DFT results

LaAlO3 (P63/mmc) was studied in r2SCAN, where its calculated density equals 5.238 g/cm³, its mean nearest-neighbour (NN) spacing equals 1.965 angstrom, its lattice parameter a equals 3.722 angstrom, its lattice parameter c equals 11.30 angstrom and its average nearest-neighbor distance at the 5-coordinate Al site equals 1.993 angstrom. Experiment gives LaAlO3 (pseudocubic perovskite, R-3c) a density of 6.51 g/cm³ (single crystal, 298 K).
Within r2SCAN, MgTi5Al2 (Cmmm) is found to have a calculated density of 3.871 g/cm³, a mean nearest-neighbour (NN) spacing of 2.783 angstrom, a lattice parameter a of 5.729 angstrom, a unit-cell parameter b of 8.348 angstrom, a lattice parameter c of 5.697 angstrom and an average bond length from Ti to its 12 closest atoms of 2.885 angstrom.
Within r2SCAN, tetragonal La3Zn2Si (P4/mmm) is found to have a calculated density of 6.069 g/cm³, a mean nearest-neighbour (NN) spacing of 3.200 angstrom, a lattice parameter a of 3.718 angstrom, a lattice parameter c of 11.39 angstrom and an average nearest-neighbor distance at the 8-coordinate Si site of 3.214 angstrom.
Cr3Si-type Nb3Rh was studied in PBEsol, where its calculated density equals 9.524 g/cm³, its mean nearest-neighbour (NN) spacing equals 2.628 angstrom, its lattice parameter a equals 5.105 angstrom and its average nearest-neighbor distance at the 12-coordinate Rh site equals 2.854 angstrom. Experiment gives it a = 5.115 Å (A15, quenched from 1000 C, X-ray diffraction).